Computed values

ordered GaSe$_{0.5}$S$_{0.5}$ (space group P6$_3$mc, hexagonal), under -1.5% of biaxial strain in the (0001) plane / r2SCAN+D3(BJ) / calculated largest E$_g$ near the Fermi energy: 1.732 eV / calculated gap between the highest occupied and lowest unoccupied levels: 1.732 eV
B2 CoGa / DFT-PBEsol (remark: doubtful: it includes the strain energy of another functional's geometry) / E$_f$: -0.33 eV/atom; vs experiment: formation enthalpy = -71 kJ/mol, or -0.37 eV/atom (B2)
ZrRu$_2$ (space group P6$_3$/mmc, hexagonal), neutral vacancy on the Zr sublattice (VZr), 36-atom cell / DFT-r2SCAN / electronic density of states near the Fermi level (within about 0.4 eV): 0.984 states/eV per atom
CaH$_4$CdO$_4$ (space group P2/m, monoclinic), freestanding sheet, 1 layer / SevenNet-0+D3(BJ) (machine-learned potential) / energy of cleavage: 0.41 J/m2
cubic argentous oxide (space group Pn$\bar{3}$m, cubic) / DFT-r2SCAN / a-axis lattice constant: 4.754 Å; vs experiment: a = 4.72 Å (cubic, 298 K)
PbFCl-type zirconium oxide sulfide, (100) surface plane, 3.6 Å film / r2SCAN+D3(BJ) / ionization energy: 6.69 eV
IrS2 (space group Pa-3), Sb substituting for Ir, 12.5% Sb / DFT-PBEsol / a-axis lattice constant: 5.779 Å / mean distance between the dopant and its 6 nearest neighbours: 2.594 Å / per-atom volume change ΔV/V$_0$: 5.348 %
SrAg$_2$As$_2$ (space group I4/mmm, tetragonal) / DFT-PBE / cell volume per atom: 22.7 A^3/atom
CuPt-ordered In$_{0.5}$Ga$_{0.5}$Sb / DFT (LDA) (remark: doubtful) / electronic density of states near the Fermi level (within about 0.2 eV): 0.022 states/eV per atom
3C-aluminium nitride, (110) surface plane, 20.1 Å film / DFT-PBEsol / ionization energy: 5.73 eV; vs experiment: AlN (P63mc): ionisation energy = 9.5 eV (air-exposed epitaxial film, unchanged after sputter and anneal, synchrotron ARUPS)
alpha-GeTe (space group R3m), (11-20) surface, 8.4 Å film / DFT-HSE06 / calculated E$_{gap}$: 1.15 eV; vs experiment: bulk GeTe (R3m): optical gap = 0.8 eV (crystalline, approximate absorption edge, probably Burstein-shifted above the true gap)
CdCl2-type cadmium dibromide, neutral vacancy on the Cd sublattice (VCd), 36-atom cell / DFT-HSE06 / calculated largest E$_g$ near the Fermi energy: 3.549 eV / calculated gap between the highest occupied and lowest unoccupied levels: 0.233 eV / total spin moment m$_s$ of the cell: 2 Bohr magnetons / maximum atom-resolved spin moment: 0.208 Bohr magnetons; vs experiment: undoped CdBr2 (R-3m): band gap = 4.5 eV